Computed values

We ran HSE06+D3(BJ) on a sheet of In2SeS (Imm2) (2 layers) and found that its electron affinity χ is 4.3 eV.
We ran r²SCAN on the (010) face of Br5Ca4P (C2/m) (4.2 Å thick) and found that its surface energy is 0.4 J/m^2.
When the (100) face of In2S4Te (I4/m) (7.3 Å thick) is calculated with HLE17, the ionization potential (IP) is 7.4 eV.
We ran PBEsol on the V_{Al}^0 defect (site 3 of 4) in Al2As2InP (P3m1) (vs. pure elements, 48 atoms/cell) and found that its formation energy is 4.3 eV.
When the V_{Ge}^0 defect (site 2 of 2) in Ge2O8ScTa (I-4) (24 atoms per supercell) is calculated with r²SCAN+D3(BJ)-ATM, the total spin moment m_s of the cell is 4 Bohr magnetons and the highest spin magnetic moment among all atomic sites is 0.794 Bohr magnetons.
We ran rev-vdW-DF2 on the (100) face of Co2Sc2Zn (Immm) (5.9 Å thick) and found that its electronic density of states near the Fermi level (within about 0.2 eV) is 0.896 states/eV per atom.
When the Cl_{S} defect (site 3 of 7) in P2S7 (P-1) (1/28 substitution) is calculated with LDA, the total spin moment m_s of the cell is 1 Bohr magnetons and the highest spin magnetic moment among all atomic sites is 0.592 Bohr magnetons.
When the (010) face of InN3Sc2 (C2/c) (14.4 Å thick) is calculated with PBEsol, the electron affinity χ is 3.8 eV.
When full-Heusler MnPd2Sn is calculated with PBEsol+DMFT, the largest lasting magnetic moment of any d shell in the paramagnetic regime is 3.941 Bohr magnetons and the largest instantaneous d-electron local moment is 4.021 Bohr magnetons.
When the (001) surface of CaMgIn (Pnma) (8.7 Å film) is calculated with PBEsol, the WF is 3.2 eV.
When CdGe2Mn2Re (Cccm) is calculated with MACE-MPA-0 (machine-learned potential), the V/N is 17 Å^3/atom.
When the (110) face of Rh2V3 (I4/mmm) (8.3 Å thick) is calculated with PET-MAD-S 1.6 (machine-learned potential), the surface energy is 2.5 J/m^2.